First-principles data

crystal	case	method	intrinsic atomic orbital charge on Re [e]	mean intrinsic atomic orbital charge per F ligand [e]	mean intrinsic atomic orbital charge per oxo ligand [e]	intrinsic atomic orbital charge on the water ligand [e]	intrinsic atomic orbital charge on the most positive H [e]
[ReO2F3(H2O)] species in an aqueous medium	distorted octahedral, S = 0	ωB97M-V/SMD//B3LYP-D4 with no outer waters	2.38	-0.53	-0.48	0.17	0.450